Computed values

gas-phase dissociation Si(NMe2)2(OiPr)⁻ → Si(NMe2)2 + OiPr⁻
functional: ωB97M-V//ωB97X-D3(BJ)
remark: not checked against measurements
energy of dissociation at 0 K: 2.40 eV

transition state of the gas-phase ligand metathesis of ZnCl2 with SiH2Cl2 yielding ZnHCl and SiHCl3, singlet-state reaction
functional: ωB97X-D3(BJ)
magnitude of the imaginary vibrational frequency: 59 cm^-1
length of the additional Zn-Cl bond between the two reactants: 2.55 Å
Mayer bond order for the additional inter-reactant Zn-Cl bond: 0.31
length of the additional Zn-Si bond between the two reactants: 2.60 Å
Mayer bond order for the additional inter-reactant Zn-Si bond: 0.23
Hirshfeld group charge Q of the atoms originating from the first reactant: 0.08 e

loss of one H atom from adsorbed CH2C(N)NH to the Ni/Si-terminated NiSi(111) surface, leaving CH2C(N)N* and H*
functional: harmonic transition-state theory on optB88-vdW//rev-vdW-DF2
remark: the same calculation in rev-vdW-DF2 missed its lab check on barriers; the surface itself rearranges
log10 kf(200 °C) in s⁻¹: -1.0
log10 kf(300 °C) in s⁻¹: 1.5
log10 kf(400 °C) in s⁻¹: 3.2
lg(k_rev/s⁻¹) at 300 °C, site-normalised, unit coverages: 0.9

wz-Al0.75Sc0.25N with a cation-site La concentration of 16.7%, (0001) layer under equibiaxial strain of +2%, one Al28Sc12La8N48 special quasi-random cell, domain-wall-free polarity inversion through the h-BN-like layered structure
functional: DFT (PBEsol)
remark: not checked against measurements
transition-state energy for polarization switching, relative to the initial polar state: 184.5 meV per formula unit
ΔE(reversed − initial), same dopant site occupancy: -3.2 meV per formula unit
spontaneous polarization Ps (half the switched charge along c): 90.6 μC/cm²

amorphous InGaZnO4 generated with a cooling rate of 270 K/ps, O atom (bonded to 1 In, 1 Ga and 2 Zn; 2.76 Å from the defect) at an O vacancy holding one H (charge -1; as H on metal; the missing O was bonded to 1 In, 1 Ga and 2 Zn; nearest metals Ga at 1.9 Å, Zn at 2.1 Å, In at 2.3 Å, Ga at 2.4 Å and Zn at 2.5 Å)
functional: LAK on r2SCAN geometries
remark: such values missed their lab check; a learned potential made the glass; metals trap two of the electrons, and in HSE06 such forms are almost never as stable as charge +1; the sign means little, as η is near 1
¹⁷O quadrupolar coupling constant C_Q: -3.15 MHz

Si in place of Al at the 180° domain wall on (10-10) in wurtzite AlN, the zigzag inversion boundary IDB*, charge +1, one defect per 93 Å² of wall, wall moving held flat
functional: HSE06 on r2SCAN+rVV10 geometries
remark: not checked against measurements; uncorrected for its images' field, which can attract the wall
domain-wall step barrier through the defect, easier direction: 3.577 eV
barrier to the wall stepping through the defect in the less favourable direction: 3.711 eV
overall activation energy for the domain wall to cross the defect, easier direction: 3.616 eV
maximum cumulative energy rise as the domain wall passes the defect, harder direction: 3.711 eV

bare Co(0001) surface, reaction AlMe2(OiPr) → AlCH3* + CH3* + C3H7O* (in which further bonds part too; AlMe2(OiPr) = isopropoxodimethylaluminium), surface cell area 0.84 nm², p = 10 Pa
functional: transition-state theory on rev-vdW-DF2//r2SCAN+rVV10
remark: this method missed its lab check on sticking probabilities; a higher saddle may lie on the way; a lower path may exist; other bonds change too; the product can fall back, so it assumes a further step that takes 1 s; with estimated vibrations
log10(net TOF / s⁻¹) at 150 °C, without competing reactions: 1.2
log10(net TOF / s⁻¹) at 250 °C, without competing reactions: 0.6
log10(net TOF / s⁻¹) at 350 °C, without competing reactions: -1.5
log10(net TOF / s⁻¹) at 450 °C, without competing reactions: -3.4

first intermediate in the aqueous cleavage of the Ge-O bond of Ge(OH)2F-OSiH3 (a cluster model of SiGe's oxide) by HF, 3 further explicit waters, etchant at 1 mol/L, associative path; at this point: adduct
functional: ωB97M-V/SMD//B3LYP-D4
Wiberg bond order between the central Ge and the leaving O: 0.72
partial charge on the central Ge from IAO population analysis: 1.81 e
IAO charge on the leaving O: -0.98 e